DFT results

- sinoite (disilicon dinitride oxide), Ir-on-Si substitution (Ir_Si): DFT-r2SCAN (remark: the spin is unsure) on-site magnetic moment of Ir in the +2 charge state, integrated over the PAW sphere 0.31 μ_B, on-site magnetic moment of Ir in the 0 charge state, integrated over the PAW sphere 0.58 μ_B, on-site magnetic moment of Ir in the -2 charge state, integrated over the PAW sphere 0.59 μ_B, on-site magnetic moment of Ir in the -3 charge state, integrated over the PAW sphere 1.16 μ_B, on-site magnetic moment of Ir in the -4 charge state, integrated over the PAW sphere 0.60 μ_B